Calculated properties

r²SCAN+rVV10 gives Cs2CaSnBr6 (Fm-3m) an electron effective mass of 0.51 m_e.
r²SCAN+rVV10 gives Sb-121 Moessbauer spectrometry of TaSbS4 (P2/m) an isomer shift against InSb (Sb) of -6.07 mm/s, a quadrupole coupling (Sb) of -1.83 mm/s, a field gradient Vzz (Sb) of 4.16 ×10²¹ V/m² and a field gradient's asymmetry (Sb) of 0.37.